Calculated properties

At the revTPSS level, GaSe₂Y₃ in Immm (+2% biaxial strain in the (001) plane) shows a density of states within about 0.2 eV of the Fermi energy of 0.251 states/eV per atom.

According to r²SCAN, FRuTe in P3m1 has a density of states within about 0.2 eV of the Fermi energy of 0.641 states/eV per atom, a mean Fermi velocity ⟨vF⟩ of 1.936 10⁵ m/s, a spin polarization P close to the Fermi level of -100 % and a largest single-site spin moment (m_max) of 0.955 μ_B.

At the SCAN level, Si2GeSn in P3m1 shows a density of states within about 0.2 eV of the Fermi energy of 0.084 states/eV per atom.

According to LDA, iron monosilicide in Pm3̄m (remark: doubtful) has a density of states within about 0.2 eV of the Fermi energy of 0.305 states/eV per atom.